(0001) CaCrF6 surface [R-3], half a layer of Ca termination above 3 F
functional: r2SCAN+U
outer atoms move out from slab middle (Ca): -1.88 Å

BaAu2SnS4 [C2221], (010) surface, ending in Ba over 2 S
functional: r2SCAN+rVV10
outer atoms move out from slab middle (Ba): -0.54 Å